DFT results

Q: What does G0W0 from r2SCAN give for cubic Bi3 Tl1 in Im-3m, no. 229?
A: The hot-electron lifetime at 2 eV (G0W0) is 6.2 fs, the electron inelastic mean free path λ at 2 eV in the G0W0 approximation is 8.2 nm, the electron inelastic mean free path λ at 5 eV in the G0W0 approximation is 2.5 nm, the quasihole lifetime at 2 eV from one-shot GW is 4.3 fs and the inelastic mean free path (IMFP) of 2 eV holes from G₀W₀ is 4.4 nm.

Task: estimate the GGA-PBEsol result for hexagonal Pa1 Ti1 U1 in P-6m2, no. 187.
Answer: magnetic moment per atom 0.00 μ_B/atom

Q: What does r²SCAN give for the (11-20) trigonal Al1 C1 Hf1 N1 surface in P3m1, no. 156?
A: The surface energy σ is 2.45 J m⁻².

Q: What does r2SCAN+U give for rhombohedral Al1 Co4 Cu5 O10 in R-3m, no. 166?
A: The magnetic moment per atom is 0.00 μ_B/atom.

Q: What does GGA-PBEsol give for tetragonal Al1 B2 Hf2 Ir5 in P4/mbm, no. 127?
A: The modulus of elasticity in shear is 133 GPa and the Young's modulus is 342 GPa.

Task: estimate the r²SCAN result for the (13-2) surface of ZnSc8Ti9N18 in C2/m.
Answer: WF 2.47 eV

Task: estimate the r²SCAN result for orthorhombic Hf2 O9 Ta2 in Amm2, no. 38.
Answer: bulk elastic modulus 199 GPa

Q: What does r²SCAN give for CoNi4Be8 in R-3m?
A: The theoretical E_gap is 0.00 eV.

Q: What does DD-RSH-CAM with spin-orbit coupling give for monoclinic In4 S3 Se1 in Pm, no. 6?
A: The theoretical Eg^dir − Eg (DD-RSH-CAM) is 0.59 eV.

Task: estimate the r²SCAN result for trigonal Ca1 Sc2 Se3 in P-3m1, no. 164.
Answer: volume per atom 22.0 Å3/atom

Q: What does r2SCAN, for the best-conducting or the mean polarisation give for TaV5C4 in C2/m (remark: above a zero of ε1 at 0.95 eV that is too damped to count)?
A: The energy of the lowest-lying plasmon mode for the most conducting or the mean polarization is 23.53 eV.

Q: What does r²SCAN give for tetragonal Hf2 Mo1 O1 Zr1 in P4/mmm, no. 123?
A: The volumetric mass density is 11.13 g/cc, the cohesive energy (E_coh) is 6.56 eV per atom and the DOS at the Fermi level is 0.757 per eV per atom.

Q: What does r2SCAN+rVV10 give for rhombohedral Au1 Ga1 O2 in R-3m, no. 166?
A: The theoretical E_gap is 0.23 eV.

Q: What does r2SCAN+U give for monoclinic Bi1 Er1 O12 V2 W2 in P21, no. 4?
A: The volume per atom is 11.8 Å3/atom.

Q: What does r2SCAN, with independent particles give for Hf4TiSnC4 in P63mc?
A: The Im(ñ) of the film at 248 nm is 2.04 and the thin-film refractive index (n) at λ = 248 nm is 2.23.

Task: estimate the Boltzmann equation in r2SCAN result for Ag2AuSn5P6 in Cm.
Answer: r2SCAN BTE coherent share of κ_lat at 300 K 43.81 %, ratio of largest to smallest principal lattice thermal conductivity at 300 K from the phonon Boltzmann equation at the r²SCAN level 1.22, minimum over directions of the lattice thermal conductivity κl at 300 K from r2SCAN Boltzmann transport 0.49 W/(m K), average frequency-normalised phonon linewidth at 300 K (Boltzmann transport, r2SCAN) 6.08 % and r2SCAN BTE lattice thermal conductivity at 300 K, averaged over x, y and z 0.54 W/(m K)